Calculated properties

- shorted thin-film capacitor of wurtzite-structured AlN(0001) with O-terminated RuO₂(101) as top and bottom electrodes, 8 cation planes thick, rutile RuO2 strained to fit the film, single domain, at the interface that the polarization points away from: r2SCAN+rVV10 (remark: not checked against measurements; an electrode reconstructed; an interface reacted) areal density of contacts from the film's Al to the electrode's Ru 12.0 per nm², shortest length of contacts from the film's Al to the electrode's Ru 3.02 Å, mean length of contacts from the film's Al to the electrode's Ru 3.12 Å
- shorted capacitor of wurtzite Al0.67Sc0.33N (0001) on Ti-ended TiN(111) and under Ru(0001), 8 cation planes thick, ordered alloy with zigzag chains of the rarer cation, rock-salt TiN and hcp Ru strained to fit the film, abrupt single-domain model, polarized away from the top interface, at the interface that the polarization points away from: r2SCAN+rVV10 (remark: not checked against measurements; the bottom electrode is strained by up to 5.6%) areal density of contacts from the film's Al to the electrode's Ru 14.5 per nm², shortest length of contacts from the film's Al to the electrode's Ru 2.86 Å, mean length of contacts from the film's Al to the electrode's Ru 2.98 Å
- wurtzite-structured Al₀.₆₇Sc₀.₃₃N(0001) thin film with ruthenium (0001) top and bottom electrodes shorted together, 8 cation planes thick, ordered alloy with zigzag chains of the rarer cation, hcp Ru strained to fit the film, abrupt single-domain model, at the interface that the polarization points toward: r2SCAN+rVV10 (remark: not checked against measurements) areal density of contacts from the film's Al to the electrode's Ru 15.7 per nm², shortest length of contacts from the film's Al to the electrode's Ru 2.60 Å, mean length of contacts from the film's Al to the electrode's Ru 2.87 Å, areal density of contacts from the film's Sc to the electrode's Ru 14.5 per nm², shortest length of contacts from the film's Sc to the electrode's Ru 2.78 Å, mean length of contacts from the film's Sc to the electrode's Ru 3.24 Å